Simulation summary

Calculations on monoclinic ordered Ge₀.₆₂₅Si₀.₃₇₅ in No. 8 (+2% biaxial strain in the (001) plane) with GFN1-xTB (tight binding) yield a total energy per atom referenced to zero strain of 7.122 meV atom⁻¹ and a mean biaxial stress (tension positive) of 2.364 GPa.

Calculations on rhombohedral ZnBi₂SnO₆ in No. 146 (+0.5% uniaxial strain along [11-20]) with DFT (PBEsol) yield a total energy per atom referenced to zero strain of 0.067 meV atom⁻¹ and a uniaxial stress (+ tensile, − compressive) of 0.392 GPa.

Calculations on orthorhombic FePI in No. 31 (+2% uniaxial strain along [010]) with PBEsol+U yield a total energy per atom referenced to zero strain of 2.548 meV atom⁻¹ and a uniaxial stress (+ tensile, − compressive) of 2.333 GPa.

Calculations on tetragonal SrPbHfTiO₆ in No. 82 (-2% biaxial strain in the (100) plane) with DFT (PBE) yield a total energy per atom referenced to zero strain of 11.06 meV atom⁻¹ and a mean biaxial stress (tension positive) of -6.972 GPa.

Calculations on orthorhombic MgSO₄ in No. 63 (+2.4% uniaxial strain along [010], other dimensions held) with DFT (PBEsol) yield a total energy per atom referenced to zero strain of 2.041 meV atom⁻¹ and a uniaxial stress (+ tensile, − compressive) of 3.068 GPa.

Calculations on orthorhombic HfGeTe₄ in No. 36 (+1.5% biaxial strain in the (010) plane, other dimensions held) with PBE+D3(BJ) yield a total energy per atom referenced to zero strain of 3.352 meV atom⁻¹ and a mean biaxial stress (tension positive) of 1.435 GPa.

Calculations on tetragonal Hf₂Ge in No. 140 (+2% biaxial strain in the (001) plane) with optB88-vdW (remark: doubtful) yield a total energy per atom referenced to zero strain of 12.61 meV atom⁻¹.

With DFT (PBE), we obtain for InNbO4 in Cmmm (+3.6% biaxial strain in the (010) plane, other dimensions held) a total energy per atom referenced to zero strain of 52.23 meV atom⁻¹ and a mean biaxial stress (tension positive) of 16.32 GPa.

With DFT-LDA, we obtain for monoclinic CaTiSiO₅ in No. 15 (+1.5% biaxial strain in the (100) plane) a total energy per atom referenced to zero strain of 5.664 meV atom⁻¹ and a mean biaxial stress (tension positive) of 5.279 GPa.

With DFT (PBE), we obtain for cubic Li₂S (+2.4% biaxial strain in the (110) plane) a total energy per atom referenced to zero strain of 4.625 meV atom⁻¹ and a mean biaxial stress (tension positive) of 2.092 GPa.

Calculations on hexagonal TiO₂ in No. 181 (-3% biaxial strain in the (0001) plane) with Buckingham (force field) yield a total energy per atom referenced to zero strain of 4.436 meV atom⁻¹ and a mean biaxial stress (tension positive) of -1.100 GPa.

With MACE-MPA-0+D3(BJ) (machine-learned potential), we obtain for trigonal Hf₂ZrSSe₅ in No. 156 (-0.8% biaxial strain in the (0001) plane) a total energy per atom referenced to zero strain of 1.276 meV atom⁻¹ and a mean biaxial stress (tension positive) of -1.094 GPa.

Calculations on RuNiAl4 in R-3m (+3% biaxial strain in the (10-10) plane) with PET-OMat-S (machine-learned potential) yield a total energy per atom referenced to zero strain of 13.68 meV atom⁻¹ and a mean biaxial stress (tension positive) of 4.384 GPa.

With MACE-MPA-0 (machine-learned potential), we obtain for monoclinic TaNbO₅ in No. 10 (+0.75% biaxial strain in the (001) plane) (remark: doubtful: it relaxed to a cell whose proportions differ from the given one's by over 8%) a total energy per atom referenced to zero strain of 0.438 meV atom⁻¹ and a mean biaxial stress (tension positive) of 0.533 GPa.

Calculations on rhombohedral ordered Sn₀.₂₅Si₀.₂₅Ge₀.₅ in No. 160 (+2% biaxial strain in the (10-10) plane) with GFN1-xTB (tight binding) yield a total energy per atom referenced to zero strain of 7.150 meV atom⁻¹ and a mean biaxial stress (tension positive) of 2.166 GPa.

Calculations on tetragonal BaTiO₃ in No. 99 (+2.4% biaxial strain in the (110) plane, other dimensions held) with rigid-ion Morse (force field) (remark: doubtful) yield a total energy per atom referenced to zero strain of 17.21 meV atom⁻¹ and a mean biaxial stress (tension positive) of 8.444 GPa.